DFT results

r²SCAN predicts that NaB5C (P4mm) has a D_calc of 2.21 g/cm³, a decomposition energy ΔEd (compound minus competing phases) of 10 meV per atom and an energy of cohesion of 5.85 eV/atom.
r²SCAN predicts that tetragonal RbTaO3 (No. 99) has a D_calc of 6.44 g/cm³ and an energy of cohesion of 6.27 eV/atom.
r²SCAN+D4 gives trigonal Bi2Te3 (No. 164) a D_calc of 7.38 g/cm³ and a decomposition energy ΔEd (compound minus competing phases) of -60 meV per atom. When Bi2Te3 (tellurobismuthite, R-3m) is measured, the density is 7.857 g/cm³ (calculated from X-ray cell).
r²SCAN gives BaSmNi2O5 (P4/mmm) a D_calc of 7.13 g/cm³, a decomposition energy ΔEd (compound minus competing phases) of 5 meV per atom and a total DOS at the Fermi energy of 0.11 per eV per atom.
r²SCAN predicts that orthorhombic Rb2SbClF4 (No. 63) has a D_calc of 4.04 g/cm³, a decomposition energy ΔEd (compound minus competing phases) of 58 meV per atom and an energy of cohesion of 3.66 eV/atom.
r²SCAN gives half-Heusler HfNiSn (F-43m) a D_calc of 10.53 g/cm³, a decomposition energy ΔEd (compound minus competing phases) of -199 meV per atom and an energy of cohesion of 5.44 eV/atom. Experiment gives it a density of 10.5 g/cm³ (AgAsMg type, powder, X-ray density).
r²SCAN gives orthorhombic PdSiS (No. 29) a D_calc of 5.61 g/cm³, a decomposition energy ΔEd (compound minus competing phases) of 154 meV per atom and an energy of cohesion of 4.47 eV/atom.
r²SCAN gives orthorhombic KCuZrTe3 (No. 63) a D_calc of 5.35 g/cm³, a decomposition energy ΔEd (compound minus competing phases) of -33 meV per atom and an energy of cohesion of 3.83 eV/atom.
GGA-PBEsol predicts that CrB-type HfAl (Cmcm) has a D_calc of 9.22 g/cm³ and a total DOS at the Fermi energy of 0.55 per eV per atom. Measurements on it find a density of 9.042 g/cm³ (X-ray).
r²SCAN+rVV10 predicts that triclinic CsPO2Se (No. 2) has a D_calc of 3.82 g/cm³, a decomposition energy ΔEd (compound minus competing phases) of 37 meV per atom and an energy of cohesion of 4.40 eV/atom.
r²SCAN+rVV10 gives hexagonal Hg4Nb3S6 (No. 189) a D_calc of 8.12 g/cm³, a decomposition energy ΔEd (compound minus competing phases) of -23 meV per atom, an energy of cohesion of 4.10 eV/atom and a total DOS at the Fermi energy of 0.40 per eV per atom.
r²SCAN+rVV10 gives tetragonal LiLaBr4 (No. 88) a D_calc of 4.45 g/cm³, a decomposition energy ΔEd (compound minus competing phases) of 27 meV per atom and an energy of cohesion of 4.05 eV/atom.